Compound  Space group  Case  Method  Remark  Result
CsRbLiSb  P21/m  -  mBEEF  -  calculated band gap 1.57 eV
C₈H₈I₄  P2₁/c, monoclinic  -  PET-OMAD-S+D3(BJ) (machine-learned potential)  -  cell volume per atom 13.7 Å^3/atom
Ru₂RhNi₂Ga₅  R3̄m, rhombohedral  +1% uniaxial strain along [0001], other dimensions held  r2SCAN meta-GGA  -  calculated band gap 0.00 eV
Ti₅Si  Cmmm, orthorhombic  at 5 GPa  N12  doubtful: it relaxed to a cell whose proportions differ from the given one's by over 8%  DOS within ~0.2 eV of EF 1.341 states/eV per atom
MoRh  Pmma, orthorhombic  -  PET-OMAD-S (machine-learned potential)  -  cell volume per atom 14.2 Å^3/atom
InAl₃AsSb₃  R3m, rhombohedral  -  SevenNet-l3i5 (machine-learned potential)  -  lowest optical-branch frequency at the BZ center (negative for an imaginary mode) 34.68 cm-1
Mg₂MnCdSeTe₃  Pm, monoclinic  on the lattice of Mg2CdHgSeTe3  DFT-LDA  -  largest local spin magnetic moment μ_spin 4.618 μB
WTi₂IrO₈  Cmm2, orthorhombic  -  DFT (PBEsol)  -  E_f -2.30 eV atom⁻¹